First-principles data

Formula & Symmetry & System & Functional & Result \\
\hline
ZrPbBr₆ & P312, No. 149 & freestanding sheet, 3L & HSE06@PBE & theoretical band gap 3.92 eV \\
(110) zinc-blende HgS surface & - & t_film = 4.2 Å & LAK & conduction band minimum below the vacuum level 4.28 eV \\